DFT results

a-InGaZnO (In:Ga:Zn = 1:3:2), O atom (neighbours Ga at 1.79 Å (which has 4 O), Ga at 1.96 Å (5 O), In at 2.33 Å (4 O); 3.23 Å from the defect) at an O vacancy with one H 2.5 Å away (charge -1; as H on metal; the missing O was bonded to 2 In, 1 Ga and 1 Zn; the metals nearest to the vacant site are In at 1.8 Å, In at 1.9 Å, Ga at 2.3 Å, Zn at 2.5 Å and Zn at 3.7 Å) by HSE06 on r2SCAN geometries (remark: such values missed their lab check; a learned potential made the glass; metals trap two of the electrons, and in HSE06 such forms are almost never as stable as charge +1) => ¹⁷O quadrupolar coupling constant C_Q 5.63 MHz, ηQ 0.31
a-Ga2O3, O atom (neighbours Ga at 1.92 Å (which has 4 O), Ga at 2.00 Å (4 O), Ga at 2.01 Å (5 O), Ga at 2.34 Å (5 O); 2.07 Å from the defect) at an O vacancy (charge +2; the missing O was bonded to 3 Ga; nearest metals Ga at 1.7 Å, Ga at 2.1 Å, Ga at 2.8 Å, Ga at 3.1 Å and Ga at 3.6 Å), spectral broadening 1 eV, measured ZnO peak used as the energy calibration standard by r2SCAN with half a core hole (remark: not checked against measurements; a learned potential made the glass; includes a lasting rearrangement of the glass) => O K-edge XAS peak cross-section (1st of 2 peaks) 1.28 Mb, O K-edge XANES peak height (absolute cross section, 2nd of 2 peaks) 1.02 Mb
surface reaction AlH(CH3)2(ads) → Al(CH3)2(ads) + H(ads) on Al/Ni-terminated NiAl(110) initially covered with CH3 at 7.5 per nm², in-plane cell area 0.94 nm² by harmonic transition-state theory on optB88-vdW//rev-vdW-DF2 (remark: the same calculation in rev-vdW-DF2 missed its lab check on clean surfaces' barriers; the layer rearranges into a lower form than its reference; an adsorbed state may be short-lived; the layer has a lower arrangement that the search missed; counts from the reactant's rearranged layer; the top may be too high, as its layer is in a higher form than the reactant's) => log10 k_fwd (s⁻¹) at 200 °C 10.4, log10 k_fwd (s⁻¹) at 300 °C 10.9, log10 k_fwd (s⁻¹) at 400 °C 11.2
Sb-substituted Si dangling-bond site (two Si and one O back-bonds) near the Al2O3/Si(001) interface, 0.6 Å inside the Si from interface 2, where its bottom (001) surface meets Al2O3 by HISS (remark: one site in one model; shallow levels aren't counted) => equilibrium charge state at EF = E_VBM of Si 0.00 e, stable charge state at the Si CBM -2 e